Simulation summary

Q: What does r2SCAN meta-GGA give for cubic ZrN [Fm-3m, cubic] (uniaxial tension along [111] superimposed on a constant hydrostatic pressure of 4 GPa, other stress components relaxed, stress and strain relative to the hydrostatic state) (remark: past the first instability in r2SCAN)?
A: The length of the most stretched Zr–N bond at 37.5% tensile strain is 2.537 Å, the length of the most stretched Zr–N bond at 40% tensile strain is 2.560 Å, the length of the most stretched Zr–N bond at 42.5% tensile strain is 2.582 Å, the length of the most stretched Zr–N bond at 45% tensile strain is 2.604 Å and the length of the most stretched Zr–N bond at 47.5% tensile strain is 2.623 Å.